Simulation summary

PBEsol+D3(BJ) gives tetragonal SnO a N(E) within ~0.4 eV of EF of 0.051 states/eV per atom. SCAN predicts that tetragonal intermetallic FeCo2NiAl8 (P4/mmm, #123) (at 4 GPa) has a N(E) within ~0.4 eV of EF of 0.543 states/eV per atom.